Formula  Theory  d(Mo_ads–Si_surf), shortest [Å]  Nearest-neighbor distance from adsorbate Mo to surface Mo [Å]  d(C_ads–Si_surf), shortest [Å]  d(N_ads–Si_surf), shortest [Å]  d(N_ads–Mo_surf), shortest [Å]  d(C_ads–Mo_surf), shortest [Å]
Mo(CH3C(CH2)(CH3)N)((CH3)3CN)(N(CH3)2)2 adsorbed on Si-terminated Mo5Si3(110)  rev-vdW-DF2  2.63  2.94  1.91  1.76  2.20  2.56